{"formula": "Au7Zn", "sg": "P2/m, monoclinic", "case": "+0.75% [010] uniaxial strain", "xc": "DFT-PBEsol", "mean atomic volume [Å3/atom]": 16.7}
{"formula": "Ag3NbS4", "sg": "P-43m, cubic", "xc": "DFT (LDA)", "lowest zone-center optical phonon frequency (negative if imaginary) [cm⁻¹]": 52.51}
{"formula": "pyrochlore Ge2In2O7", "case": "(001) biaxial strain, ε = +2%", "xc": "DFT-r2SCAN", "average electron effective mass [m_e]": 0.20}
{"formula": "ordered Mg0.5Cd0.5Te", "sg": "P3m1, trigonal", "xc": "DFT-r2SCAN", "computed electronic band gap [eV]": 1.78}
{"formula": "ordered Sn0.125Ge0.125Si0.75", "sg": "P-42m, tetragonal", "case": "+2.25% [110] uniaxial strain", "xc": "PET-OMat-S (machine-learned potential)", "remark": "without LO-TO splitting", "highest Γ-point phonon frequency [cm⁻¹]": 460}
{"formula": "CGe5Si5Sn", "sg": "Pm, monoclinic", "case": "-1% [100] uniaxial strain", "xc": "DFT-PBEsol", "mean atomic volume [Å3/atom]": 20.1}
{"formula": "NbO4W", "sg": "Cmmm, orthorhombic", "xc": "PBEsol+SOC", "average DOS within approximately ±0.2 eV of the Fermi level [states/eV per atom]": 0.491}
{"formula": "Co4Nb2TaTi", "sg": "Amm2, orthorhombic", "case": "+1.6% [001] uniaxial strain", "xc": "DFT-PBEsol", "mean atomic volume [Å3/atom]": 13.4}